Computed values

formula, space group, system, theory, B_0 [GPa], measured
C14H8Te2, "P21/c, #14", -, rVV10, 11, -
V5Mo4, P-3m1, -, PBEsol, 235, -
lanthanum zirconate, "C2/m, #12", -, CHGNet 0.3.0 (machine-learned potential), 98, "La2Zr2O7 (pyrochlore, Fd-3m): bulk modulus 171 GPa (298 K, value for fully dense material, ultrasonic pulse-echo)"
RuFeCo4, Pmmm, -, SevenNet-0 (machine-learned potential), 252, -
Ba3SiSe, "Imma, #74", -, r²SCAN, 25, -
AgPdSn, "F-43m, #216", -, LDA, 118, -
Ba3SnTe4, "Pmm2, #25", -, r²SCAN, 30, -
TaV7, "I4/mmm, #139", -, PET-MAD-S 1.6 (machine-learned potential), 142, -
LiAg3Cd2Ge2S4Se4, "C2, #5", -, PET-MAD-S 1.6 (machine-learned potential), 47, -
Sr3PbH2, "Cmcm, #63", cell parameters taken from Ca3PbH2, r²SCAN, 60, -
Sc3ZnN, "Cmcm, #63", -, MACE-MPA-0 (machine-learned potential), 85, -
YSc2InN4, "P2/m, #10", -, PBEsol, 190, -
Hf4Mo, "C2/m, #12", -, PET-OMAD-S (machine-learned potential), 99, -
MnNi2Al3, P4/mmm, -, r²SCAN, 127, -
LaPd3Ge, Imma, -, r²SCAN, 100, -
Ga5PSb4, "I-4, #82", at 3 gigapascals, PET-OMAD-S (machine-learned potential), 67, -